Formula  Case  Theory  Interatomic distance d_C–O from the defect C, averaged over 2 adjacent O atoms [Å]
m-hafnium oxide  C interstitial, charge +1, C1 symmetry  RPBE at r2SCAN's lattice  1.430